DFT results

| Crystal | Space group | Case | Functional | Remark | Distance from the Al atom to its nearest neighbour, O (charge +3) [Å] | Distance from the Al atom to its nearest neighbour, O (charge +2) [Å] | Distance from the Al atom to its nearest neighbour, O (charge +1) [Å] |
|---|---|---|---|---|---|---|---|
| orthorhombic MgZnO2 | No. 26 | interstitial Al, an ordered alloy | DD-RSH-CAM | this charge state isn't settled | 1.75 | 1.75 | 1.81 |